Simulation summary

Compound & Space group & Case & Theory & Remark & Lowest plasmon excitation energy (polarization-averaged or polarized along the best-conducting direction) [eV] \\
\hline
Hf5Te4 & I4/m & - & r2SCAN+rVV10, for the best-conducting or the mean polarisation & - & 19.01 \\
cubic MgAuAl & #216 & - & r2SCAN, for the best-conducting or the mean polarisation & - & 2.98 \\
rhombohedral Sc$_2$BiSb & #166 & - & r2SCAN, for the best-conducting or the mean polarisation & - & 15.46 \\
hexagonal YMgAl & #189 & - & r2SCAN, for the best-conducting or the mean polarisation & - & 12.59 \\
Ca2Al3Si & R-3m & wavelength: 633, thickness: 10 & PBEsol, for the best-conducting or the mean polarisation & - & 13.44 \\
trigonal Ba$_6$PdPt & #149 & - & r2SCAN, for the best-conducting or the mean polarisation & - & 6.12 \\
orthorhombic K$_2$Zn & #62 & - & r2SCAN+rVV10, for the best-conducting or the mean polarisation & - & 4.82 \\
cubic Th$_4$SbTe$_3$ & #229 & - & r2SCAN, for the best-conducting or the mean polarisation & above a zero of ε1 at 0.96 eV that is too damped to count & 15.58 \\
trigonal Ca$_6$Ni$_2$Si & #164 & - & r2SCAN, for the best-conducting or the mean polarisation & - & 4.09 \\
SrPb2Sn & P4/mmm & - & r2SCAN, for the best-conducting or the mean polarisation & - & 12.45 \\
rhombohedral LiC$_8$ & #160 & - & r2SCAN+rVV10, for the best-conducting or the mean polarisation & - & 2.41 \\
trigonal YScSe$_2$ & #164 & - & r2SCAN, for the best-conducting or the mean polarisation & - & 18.28 \\
tetragonal PdPtZn$_6$ & #123 & - & r2SCAN, for the best-conducting or the mean polarisation & - & 14.88 \\
orthorhombic LiZnIn & #62 & - & r2SCAN, for the best-conducting or the mean polarisation & - & 11.54 \\
cubic Th$_3$AlC & #221 & - & r2SCAN, for the best-conducting or the mean polarisation & - & 8.92 \\
Pt2Al3Si & Pn-3m & - & r2SCAN, for the best-conducting or the mean polarisation & above a zero of ε1 at 2.65 eV that is too damped to count & 18.28 \\